Ti2MoWFe8 [P3m1] by r2SCAN → density of states within about 0.4 eV of the Fermi level 1.061 states/eV per atom, spin polarisation near the Fermi level 16.19 %, largest spin moment on one atom 2.296 μB